Computed values

At the DFT (r2SCAN) level, V_Mn (q = 0) in L12 Pd3Mn (space group No. 221) (32-atom cell) shows a mean outward displacement of first-shell atoms from the defect site of -0.020 Å and a maximum host-atom displacement of 0.020 Å. At the DFT (r2SCAN) level, a neutral Pd-on-Ti antisite in Sr2TiPd3As4 (space group P-4m2) (40-atom cell) shows a mean outward displacement of first-shell atoms from the defect site of 0.116 Å and a maximum host-atom displacement of 0.152 Å. According to DFT (r2SCAN), V_Zn (q = 0) in ordered ZnS0.25Se0.75 (space group No. 215) (32-atom cell) has a mean outward displacement of first-shell atoms from the defect site of -0.077 Å and a maximum host-atom displacement of 0.108 Å. At the DFT (r2SCAN) level, V_O (q = 0) in Sc3NbO (scandium niobium oxide) (space group No. 221) (40-atom cell) shows a mean outward displacement of first-shell atoms from the defect site of 0.087 Å and a maximum host-atom displacement of 0.087 Å. According to DFT (r2SCAN), V_Nb (q = 0) in intermetallic Nb2MoRu (space group No. 123) (32-atom cell) has a mean outward displacement of first-shell atoms from the defect site of 0.014 Å and a maximum host-atom displacement of 0.072 Å. At the DFT (r2SCAN) level, V_P (q = 0) (site 1 of 4) in ordered Ga0.75Al1.25NP (space group No. 6) (32-atom cell) shows a mean outward displacement of first-shell atoms from the defect site of -0.145 Å and a maximum host-atom displacement of 0.345 Å. According to DFT (r2SCAN), V_Pd (q = 0) (site 1 of 2) in intermetallic CaPd6In6 (space group No. 12) (26-atom cell) has a mean outward displacement of first-shell atoms from the defect site of -0.046 Å and a maximum host-atom displacement of 0.091 Å. According to DFT (r2SCAN), a neutral Na-on-Mg antisite in NaMgIrH6 (space group F-43m) (36-atom cell) has a mean outward displacement of first-shell atoms from the defect site of 0.059 Å and a maximum host-atom displacement of 0.135 Å.